Simulation summary

Formula & Symmetry & System & Method & Remark & Total arsenic spin population [electrons] & Total gallium spin population [electrons] & Total tellurium spin population [electrons] \\
\hline
zinc-blende GaAs & F$\bar{4}$3m & (Te$_{\mathrm{As}}$–V$_{\mathrm{Ga}}$) defect complex, defect charge 0, total spin 1, approximate point group C3v & DD-PBE0 on HSE06 geometries & the ground state is unsure; probably depends on the cell's size & 1.69 & 0.29 & 0.02 \\